DFT results

PbCoRuO6 (space group P312, #149) by r²SCAN => density of states within about 0.2 eV of the Fermi level 0.283 states/eV per atom, spin polarisation near the Fermi level 78.11 %, largest spin moment on one atom 1.001 μB
GaZrHf (space group P63/mmc, #194) by BEEF-vdW => density of states within about 0.2 eV of the Fermi level 0.968 states/eV per atom
ZrSc2N3 (space group I4/mmm, #139) by GGA-PBEsol => density of states within about 0.2 eV of the Fermi level 0.176 states/eV per atom
SnCu2Te3 (space group Imm2, #44), under biaxial strain of +3% in the (010) plane, other dimensions fixed by HLE17 => density of states within about 0.2 eV of the Fermi level 0.132 states/eV per atom